Calculated properties

hexagonal C2SiTi [P63mc, No. 186]
functional: PBE
ΔEf: -0.1 eV per atom

trigonal Ba3O9Pb2Zr [P-3m1, No. 164]
functional: PBE
remark: doubtful: it includes the strain energy of another functional's geometry
ΔEf: -2.2 eV per atom

Ti2MoAlC2 [P63mc]
functional: PBE
ΔEf: -0.7 eV per atom

Cd3Mg2S5 [R3m]
functional: PET-OMat-S (machine-learned potential)
ΔEf: -1.0 eV per atom

CsCl-type lithium bromide
functional: vdW-DF2
ΔEf: -1.7 eV per atom
experiment: LiBr (Fm-3m): formation enthalpy = -350.9 kJ/mol (298 K)

orthorhombic NTeZr2 [Pmm2, No. 25]
functional: LAK
remark: doubtful: it includes the strain energy of another functional's geometry
ΔEf: -0.8 eV per atom

PtOTe [P3m1]
functional: LAK
remark: doubtful: it includes the strain energy of another functional's geometry
ΔEf: -0.3 eV per atom

monoclinic Si11Sn [Cm, No. 8]
functional: LDA
remark: doubtful: it includes the strain energy of another functional's geometry
ΔEf: 0.1 eV per atom

tetragonal Ge2SiW [P-4m2, No. 115]
functional: PBEsol
ΔEf: 0.9 eV per atom

rhombohedral Hf3Sb2W3 [R32, No. 155]
functional: r2SCAN
ΔEf: 0.0 eV per atom

trigonal Cd3SSe5Zn3 [P3m1, No. 156]
functional: LAK
remark: doubtful: it includes the strain energy of another functional's geometry
ΔEf: -0.9 eV per atom

monoclinic ordered In2S1.5Te1.5 [C2/m, No. 12]
functional: PET-OMat-S (machine-learned potential)
remark: doubtful: it includes the strain energy of another functional's geometry
ΔEf: -0.3 eV per atom

tetragonal Co2NiRuSi8 [P4/mmm, No. 123]
functional: PBEsol
remark: doubtful: it includes the strain energy of another functional's geometry
ΔEf: -0.5 eV per atom

cubic CdNi2O4 [Fd-3m, No. 227], FM ordering
functional: PBEsol
ΔEf: -0.9 eV per atom

trigonal HgPbS2 [P3m1, No. 156]
functional: LDA
ΔEf: -0.3 eV per atom

trigonal Al2CPTi4 [P-3m1, No. 164]
functional: PBEsol
ΔEf: -0.7 eV per atom

hexagonal FeInMn4O7 [P63/mmc, No. 194]
functional: PBE+U
ΔEf: -1.9 eV per atom

orthorhombic BaHfInSi2 [Cmmm, No. 65]
functional: PET-OMat-S (machine-learned potential)
ΔEf: -0.2 eV per atom

hexagonal Ba5Ni5Sb [P-6m2, No. 187]
functional: PBE
ΔEf: -0.2 eV per atom

Mn2Fe2PdNi11 [Amm2]
functional: PBEsol
ΔEf: -0.1 eV per atom

orthorhombic tantala [Pbam, No. 55]
functional: r2SCAN
remark: doubtful: it includes the strain energy of another functional's geometry
ΔEf: -3.0 eV per atom
experiment: Ta2O5 (phase not stated): formation enthalpy = -2060 kJ/mol, or -3.05 eV/atom

NaLiNb2S6 [R32]
functional: PBEsol
ΔEf: -0.9 eV per atom

tetragonal Cl4F2Na3Sc [I4/mmm, No. 139]
functional: r2SCAN
ΔEf: -2.5 eV per atom

InAl3O6 [R3]
functional: SCAN
ΔEf: -3.0 eV per atom